Calculated properties

When the reaction Rh(CO)4* → Rh(CO)3* + CO* on Rh(111) precovered with 4.0 CO per nm² (1.01 nm² cell) is calculated with harmonic transition-state theory on RPBE//rev-vdW-DF2 (remark: a ligand is bound by another atom than usual), the log10 of the forward rate constant in s⁻¹ (200 °C) is 13.0, the log10 of the forward rate constant in s⁻¹ (300 °C) is 13.1 and the log10 of the forward rate constant in s⁻¹ (400 °C) is 13.1. When the surface reaction CH$_3$C(C)C(C)CH$_3$* + O* ⟶ CH$_3$C(C)C(C)CH$_2$* + OH* on the Ru(0001) slab is calculated with harmonic transition-state theory on RPBE//rev-vdW-DF2, the log10 of the forward rate constant in s⁻¹ (200 °C, per site at unit coverages) is -2.6, the log10 of the forward rate constant in s⁻¹ (300 °C, per site at unit coverages) is 0.1, the log10 of the forward rate constant in s⁻¹ (400 °C, per site at unit coverages) is 2.0 and the log10 of the backward rate constant in s⁻¹ (300 °C, per site at unit coverages) is 7.0. We ran harmonic transition-state theory on RPBE//rev-vdW-DF2 on the reaction MoO2(acac)2* → MoO(acac)2* + O* on Mo(321) (acac: acetylacetonate) (remark: the barrier may be far too high, as the path may not begin at the reactant's lowest pose) and found that its log10 of the forward rate constant in s⁻¹ (200 °C) is -2.3, its log10 of the forward rate constant in s⁻¹ (300 °C) is 0.3, its log10 of the forward rate constant in s⁻¹ (400 °C) is 2.2, its log10 of the backward rate constant in s⁻¹ (300 °C, per site at unit coverages) is -7.8 and its log10 of the reaction probability per collision from the gas (300 °C) is 0.0. When the reaction cyclo[CH(SiCl2)CHCHCHCH]* → (Cp)* + SiCl2* on Sc/Si-terminated ScSi(010) (axes c < a < b) is calculated with harmonic transition-state theory on optB88-vdW//rev-vdW-DF2 (remark: the same calculation in rev-vdW-DF2 missed its lab check on barriers; the program warned about an electronic state; the saddle is mainly another motion than the bond's breaking; further bonds break past the saddle), the log10 of the forward rate constant in s⁻¹ (200 °C) is 8.4, the log10 of the forward rate constant in s⁻¹ (300 °C) is 9.1 and the log10 of the forward rate constant in s⁻¹ (400 °C) is 9.6. We ran harmonic transition-state theory on optB88-vdW//rev-vdW-DF2 on the reaction SiClF2* → SiClF* + F* on Co/Si-terminated CoSi(100) (remark: the same calculation in rev-vdW-DF2 missed its lab check on barriers; no saddle was found on the path) and found that its log10 of the forward rate constant in s⁻¹ (200 °C) is 6.0, its log10 of the forward rate constant in s⁻¹ (300 °C) is 7.3 and its log10 of the forward rate constant in s⁻¹ (400 °C) is 8.3. When the reaction CH3NC* → CH2NC* + H* on Al/Ir-terminated IrAl(110) is calculated with harmonic transition-state theory on r2SCAN+rVV10//rev-vdW-DF2 (remark: the same calculation in rev-vdW-DF2 missed its lab check on barriers), the log10 of the forward rate constant in s⁻¹ (200 °C) is 0.0, the log10 of the forward rate constant in s⁻¹ (300 °C) is 2.0, the log10 of the forward rate constant in s⁻¹ (400 °C) is 3.4 and the log10 of the backward rate constant in s⁻¹ (300 °C, per site at unit coverages) is 4.5. We ran harmonic transition-state theory on rev-vdW-DF2 on the reaction TiI* → Ti* + I* on N/Ti-terminated TiN(100) (remark: this method missed its lab check on barriers) and found that its log10 of the forward rate constant in s⁻¹ (200 °C) is 2.9, its log10 of the forward rate constant in s⁻¹ (300 °C) is 4.4, its log10 of the forward rate constant in s⁻¹ (400 °C) is 5.5 and its log10 of the backward rate constant in s⁻¹ (300 °C, per site at unit coverages) is 12.7. When the loss of one Cl atom from adsorbed SiCl(CH$_3$)$_3$ to the W(110) surface, leaving Si(CH$_3$)$_3$* and Cl* is calculated with harmonic transition-state theory on r2SCAN+rVV10//rev-vdW-DF2 (remark: the same calculation in rev-vdW-DF2 missed its lab check on barriers), the log10 of the forward rate constant in s⁻¹ (200 °C) is 7.6, the log10 of the forward rate constant in s⁻¹ (300 °C) is 8.4, the log10 of the forward rate constant in s⁻¹ (400 °C) is 9.0, the log10 of the backward rate constant in s⁻¹ (300 °C, per site at unit coverages) is -5.9 and the log10 of the reaction probability per collision from the gas (300 °C) is -0.9. We ran harmonic transition-state theory on RPBE//rev-vdW-DF2 on Al(CH$_3$CH(CH$_2$)CH$_3$)3* + Ta(CH$_3$)$_3$Cl$_2$* → Al(CH$_3$CH(CH$_2$)CH$_3$)3Cl* + Ta(CH$_3$)$_3$Cl* on the Al-terminated Al$_3$Ta(110) surface (remark: an adsorbed state has a lower form, perhaps behind a barrier; a lower minimum lies just before the saddle) and found that its log10 of the forward rate constant in s⁻¹ (200 °C, per site at unit coverages) is 5.3, its log10 of the forward rate constant in s⁻¹ (300 °C, per site at unit coverages) is 6.2 and its log10 of the forward rate constant in s⁻¹ (400 °C, per site at unit coverages) is 6.8. We ran harmonic transition-state theory on optB88-vdW//rev-vdW-DF2 on the reaction Ti(CH3CH(CH3)O)3(CH3C(CH3)O)* → Ti(CH3CH(CH3)O)3* + CH3C(CH3)O* on Si-terminated C54-TiSi2(111) (remark: the same calculation in rev-vdW-DF2 missed its lab check on barriers) and found that its log10 of the forward rate constant in s⁻¹ (200 °C) is 5.2, its log10 of the forward rate constant in s⁻¹ (300 °C) is 6.6, its log10 of the forward rate constant in s⁻¹ (400 °C) is 7.6 and its log10 of the backward rate constant in s⁻¹ (300 °C, per site at unit coverages) is 3.2. We ran harmonic transition-state theory on rev-vdW-DF2 on the reaction PO* → O* + P* on Al/Co-terminated CoAl(110) (remark: this method missed its lab check on barriers) and found that its log10 of the forward rate constant in s⁻¹ (200 °C) is 10.9, its log10 of the forward rate constant in s⁻¹ (300 °C) is 11.1, its log10 of the forward rate constant in s⁻¹ (400 °C) is 11.3 and its log10 of the backward rate constant in s⁻¹ (300 °C, per site at unit coverages) is 6.9. When dissociation of adsorbed SiF$_2$ into SiF* and F* on Si-terminated t-MoSi$_2$(112) (tetragonal) is calculated with harmonic transition-state theory on rev-vdW-DF2 (remark: this method missed its lab check on barriers; the surface itself rearranges), the log10 of the forward rate constant in s⁻¹ (200 °C) is 5.9, the log10 of the forward rate constant in s⁻¹ (300 °C) is 7.0, the log10 of the forward rate constant in s⁻¹ (400 °C) is 7.8, the log10 of the backward rate constant in s⁻¹ (300 °C, per site at unit coverages) is 5.7 and the log10 of the reaction probability per collision from the gas (300 °C) is 0.0.